{"compound": "paramontroseite VO2", "space_group": "Pnma", "system": "+2% uniaxial strain along [001]", "method": "HSE06", "largest spin moment on one atom [μB]": 0.817}
{"compound": "Mn3C", "space_group": "Pnma", "method": "WC", "density of states within about 0.4 eV of the Fermi level [states/eV per atom]": 1.134}
{"compound": "CaNi2AlSi", "space_group": "I-4m2", "method": "GGA-PBEsol", "density of states within about 0.2 eV of the Fermi level [states/eV per atom]": 0.562}
{"compound": "tetragonal TiMnCo4Si2", "space_group": "P4/nmm, #129", "method": "SevenNet-0 (machine-learned potential)", "remark": "without LO-TO splitting", "top optical phonon [cm-1]": 343}
{"compound": "cubic TiNi4Au", "space_group": "F-43m, #216", "system": "10 GPa", "method": "GGA-PBEsol", "density of states within about 0.2 eV of the Fermi level [states/eV per atom]": 0.616}
{"compound": "orthorhombic Cu2ZnSiS2Se2", "space_group": "Fmm2, #42", "system": "8 GPa", "method": "GGA-PBEsol", "hole mass (harmonic mean over directions) [m_e]": 0.379}
{"compound": "hexagonal La2PdNiBi2", "space_group": "P-6m2, #187", "method": "PET-OMat-S (machine-learned potential)", "bulk modulus [GPa]": 69}
{"compound": "rhombohedral La3PtPd8", "space_group": "R-3m, #166", "method": "GGA-PBEsol", "remark": "without LO-TO splitting", "top optical phonon [cm-1]": 259}
{"compound": "tetragonal ordered EuS0.5Te0.5", "space_group": "P4/mmm, #123", "system": "+2% uniaxial strain parallel to [100]", "method": "r²SCAN", "volume [Å³/atom]": 30.7}
{"compound": "monoclinic VPtSe3Te", "space_group": "Cm, #8", "system": "(100) plane strained biaxially by +2%", "method": "rev-vdW-DF2", "volume [Å³/atom]": 22.1}
{"compound": "rhombohedral BaP2HfO6", "space_group": "R-3m, #166", "system": "at the lattice parameters of BaB2HfO6", "method": "r²SCAN", "remark": "doubtful: a control may not isolate what it is meant to, or may not be quite as described", "calculated band gap [eV]": 3.75}
{"compound": "hexagonal Kr", "space_group": "P63/mmc, #194", "method": "DD-r2SCANH", "calculated band gap [eV]": 12.18, "experimental value": "Kr (solid, Fm-3m): band gap = 11.7 eV"}